Simulation summary

We ran revTPSS on δ-yttrium sesquisulfide and found that its lattice constant a is 10.218 angstrom, its cell length b is 4.022 angstrom, its c-axis length is 17.596 angstrom and its lattice parameter β is 98.70 degrees.

When cubic perovskite potassium niobium oxide is calculated with r²SCAN+D4, the lattice constant a is 3.990 angstrom. In experiments on KNbO3 (Pm-3m), a = 4.007 Å (perovskite, single lattice constant given, cubic cell implied).

When scheelite-type gadolinium lithium fluoride is calculated with HSE06 hybrid DFT, the lattice constant a is 5.225 angstrom and the c-axis length is 11.006 angstrom.

When C15 Cr2Nb is calculated with PBE0, the lattice constant a is 6.870 angstrom. Experiment gives it a = 6.99 Å (MgCu2 type).